DFT results

SevenNet-l3i5 (machine-learned potential) predicts that LaHfNbN3 (P2_1/m) has a lowest zone-centre optic mode frequency (negative when imaginary) of 84.45 cm^-1.

PBEsol gives Ba2PtPdGa6 (R-3m) a lowest zone-centre optic mode frequency (negative when imaginary) of 29.67 cm^-1.

EAM (force field) gives FeCo4 (P-3m1) a lowest zone-centre optic mode frequency (negative when imaginary) of 40.12 cm^-1.

SevenNet-l3i5 (machine-learned potential) predicts that ScCoFeGe2 (I-4m2) has a lowest zone-centre optic mode frequency (negative when imaginary) of 102.9 cm^-1.

PBEsol gives Nb2RhAu2 (Immm) a lowest zone-centre optic mode frequency (negative when imaginary) of 57.32 cm^-1.

rVV10 gives InGeTe3 (R-3) a lowest zone-centre optic mode frequency (negative when imaginary) of 27.36 cm^-1.

PET-OMat-S (machine-learned potential) predicts that La3InSn3 (C2/m) has a lowest zone-centre optic mode frequency (negative when imaginary) of 31.71 cm^-1.

PBEsol predicts that SrLaAgSe3 (P21/m) has a lowest zone-centre optic mode frequency (negative when imaginary) of 28.63 cm^-1.

MACE-MPA-0+D3(BJ) (machine-learned potential) gives LuScS2Br2 (Pmm2) a lowest zone-centre optic mode frequency (negative when imaginary) of 62.18 cm^-1.

PET-MAD-S 1.6 (machine-learned potential) predicts that Ti6CuGa2 (P-62m) has a lowest zone-centre optic mode frequency (negative when imaginary) of 114.5 cm^-1.

PET-OMat-S (machine-learned potential) gives NbAu2 (I4/mmm) a lowest zone-centre optic mode frequency (negative when imaginary) of 77.18 cm^-1.

PET-OMAD-S+D3(BJ) (machine-learned potential) predicts that CdSn2I6 (C2/m) has a lowest zone-centre optic mode frequency (negative when imaginary) of 15.29 cm^-1.

MACE-MPA-0 (machine-learned potential) predicts that Ti6ZnAs2 (P-62m) has a lowest zone-centre optic mode frequency (negative when imaginary) of 92.68 cm^-1.

MACE-MPA-0 (machine-learned potential) gives CrCo5 (Amm2) a lowest zone-centre optic mode frequency (negative when imaginary) of 118.8 cm^-1.

PBEsol predicts that MgCd4O5 (I-4) has a lowest zone-centre optic mode frequency (negative when imaginary) of 77.87 cm^-1.

PBEsol predicts that Ga5NP3As (R3m) has a lowest zone-centre optic mode frequency (negative when imaginary) of 49.80 cm^-1.

PBEsol predicts that NiAlNO (P4/nmm) has a lowest zone-centre optic mode frequency (negative when imaginary) of 92.09 cm^-1.

PBEsol gives HfVO4 (Pmmm) a lowest zone-centre optic mode frequency (negative when imaginary) of -298.1 cm^-1.

PBEsol predicts that Nb5Te (Cmmm) has a lowest zone-centre optic mode frequency (negative when imaginary) of 64.76 cm^-1.

PBEsol predicts that Rh6NiAl5 (Cmmm) has a lowest zone-centre optic mode frequency (negative when imaginary) of 109.6 cm^-1.

PET-OMat-S+D3(BJ) (machine-learned potential) predicts that InSb3S6 (Cmc2_1) has a lowest zone-centre optic mode frequency (negative when imaginary) of 23.41 cm^-1.

PBEsol predicts that Mn2Pd3 (I4/mmm) (remark: not the ground state) has a lowest zone-centre optic mode frequency (negative when imaginary) of 112.8 cm^-1.

MACE-MPA-0 (machine-learned potential) predicts that CdHg2SeTe2 (Imm2) has a lowest zone-centre optic mode frequency (negative when imaginary) of 23.91 cm^-1.

PBEsol gives Sc5Pt4Ga (P4/mmm) a lowest zone-centre optic mode frequency (negative when imaginary) of 45.93 cm^-1.

MACE-MPA-0 (machine-learned potential) gives Y2ScAlO6 (P21/c) a lowest zone-centre optic mode frequency (negative when imaginary) of 109.0 cm^-1.

GAM predicts that Mg6SSe5 (C2/m) has a lowest zone-centre optic mode frequency (negative when imaginary) of 71.65 cm^-1, an orientationally averaged electronic relative permittivity ε_r,∞ of 6.227 and a polarization-averaged long-wavelength refractive index of 2.495.

PET-MAD-S 1.6 (machine-learned potential) predicts that YScCu2Ga2 (P-3m1) has a lowest zone-centre optic mode frequency (negative when imaginary) of 78.62 cm^-1.

LDA predicts that Cs2LiIrBr6 (P-3m1) has a lowest zone-centre optic mode frequency (negative when imaginary) of 45.76 cm^-1.

PBEsol gives Mg2SnSiP4 (I-4) a lowest zone-centre optic mode frequency (negative when imaginary) of 96.43 cm^-1.

MEAM (force field) predicts that Fe2Al3 (I4/mmm) has a lowest zone-centre optic mode frequency (negative when imaginary) of 106.8 cm^-1.

PET-OMat-S (machine-learned potential) predicts that Fe4Co3Pd (I41/amd) has a lowest zone-centre optic mode frequency (negative when imaginary) of 51.67 cm^-1.

rVV10 gives Sr2SeBr2 (R-3m) a lowest zone-centre optic mode frequency (negative when imaginary) of 56.35 cm^-1.